Computed values

LaF₃ (0001), ligand transfer F* + TiCl4 → Cl* + TiFCl3, which hands Cl to a top La atom (originally bonded to 9 F; already with 2 Cl in place of as many F), 1.33 nm^2 surface supercell by r²SCAN+rVV10 (remark: other bonds change too) -> chlorine-lanthanum distance in the transition-state geometry, for the bond that forms 2.94 angstrom, titanium-fluorine distance in the transition-state geometry, for the bond that forms 1.79 angstrom, r(Ti-Cl) at the TS, bond broken 3.15 angstrom, F–La distance at the saddle point, shorter of two bonds broken by the reaction 2.58 angstrom, F-La distance at the transition state, a bond that the reaction breaks, longer of two 5.42 angstrom, lower-bound estimate of the imaginary harmonic frequency at the transition state 18 cm-1